Calculated properties

Calculations on outward O diffusion at Ru(0001) (the most weakly bound atom of an adsorbed layer of 15.7 O atoms/nm² (9 per cell), with the others left on the surface, from its most stable site 2.15 to 4.3 Å deep to that up to 2.15 Å deep) with BEEF-vdW + harmonic transition-state theory on rescaled rev-vdW-DF2 geometries and vibrations (remark: not checked against measurements) yield a log10 of the rate constant in s⁻¹ (200 °C) of 0.9, a log10 of the rate constant in s⁻¹ (300 °C) of 3.1 and a log10 of the rate constant in s⁻¹ (400 °C) of 4.6. Calculations on outdiffusion of fluorine at the ZrSi<sub>2</sub>(021) surface with Si termination (axes c < a < b, 1.6 F atoms/nm², from its most stable site up to 2.58 Å deep to that on the surface) with r2SCAN+rVV10 + harmonic transition-state theory on rescaled rev-vdW-DF2 geometries and vibrations (remark: not checked against measurements) yield a log10 of the rate constant in s⁻¹ (200 °C) of 8.6, a log10 of the rate constant in s⁻¹ (300 °C) of 9.3 and a log10 of the rate constant in s⁻¹ (400 °C) of 9.8.